Co substituting for Ni at the Σ9 (221)[1-10] symmetric tilt grain boundary in CsCl-type NiAl, 1.35 solute atoms per nm² by PBEsol + Landauer transport (remark: the same calculation in r2SCAN missed its lab check on pure metals' clean boundaries; a lower structure may exist; the solute hardly binds there; the solute's site lies off the boundary plane; what a magnetic solute adds depends strongly on the functional; the functionals differ on the solute's moment; may not be converged; its magnetic state is unsure) => segregation-induced change in GB specific resistance 0 fΩ m², specific resistance 1.06 fΩ m², average electron reflection coefficient 53.0 %, Landauer conductance per unit cross-sectional area 0.4997 ×10¹⁵ S/m²
Ag at the Σ9 (114)[1-10] symmetric tilt grain boundary in fcc Rh, substituting for Rh, 0.82 solute atoms per nm² by PBEsol + Landauer transport (remark: the same calculation in r2SCAN missed its lab check on pure metals' clean boundaries; may not be converged) => segregation-induced change in GB specific resistance 0.042 fΩ m², specific resistance 0.461 fΩ m², average electron reflection coefficient 52.0 %, Landauer conductance per unit cross-sectional area 1.130 ×10¹⁵ S/m²